Simulation summary

We ran G0W0 from r2SCAN, before the exciton on Al2GeTe in I-42d and found that its computed band gap by G0W0, before the exciton is 1.84 eV.

We ran G0W0 from r2SCAN, before the exciton on thoreaulite (SnTa₂O₆) and found that its computed band gap by G0W0, before the exciton is 3.76 eV.

When BaIn₄Se₇ in Pc is calculated with G0W0 from r2SCAN, before the exciton, the computed band gap by G0W0, before the exciton is 2.62 eV.

When SbAs₇Cl₂₀ in P1 is calculated with G0W0 from r2SCAN, before the exciton, the computed band gap by G0W0, before the exciton is 3.54 eV.

When CaMg₂P₂ in P3̄m1 is calculated with G0W0 from r2SCAN, before the exciton, the computed band gap by G0W0, before the exciton is 2.63 eV.

When Si₃O₆I in R3̄m is calculated with G0W0 from r2SCAN, before the exciton, the computed band gap by G0W0, before the exciton is 5.00 eV.

We ran G0W0 from r2SCAN, before the exciton on SbAs₉Cl₂₆ in P1 and found that its computed band gap by G0W0, before the exciton is 3.13 eV.

We ran G0W0 from r2SCAN, before the exciton on AcGaN2 in P3121 and found that its computed band gap by G0W0, before the exciton is 3.07 eV.

We ran G0W0 from r2SCAN, before the exciton on Ga₂AlP₃ in P6₃mc and found that its computed band gap by G0W0, before the exciton is 2.66 eV.

When CaHgTi₂O₆ in R3 is calculated with G0W0 from r2SCAN, before the exciton, the computed band gap by G0W0, before the exciton is 3.33 eV.

When ordered Ga₀.₅Al₀.₅P in Pmc2₁ is calculated with G0W0 from r2SCAN, before the exciton, the computed band gap by G0W0, before the exciton is 2.40 eV.

We ran G0W0 from r2SCAN, before the exciton on GeTe₂Se₂S₆O₁₈F₆ in P1̄ and found that its computed band gap by G0W0, before the exciton is 3.71 eV.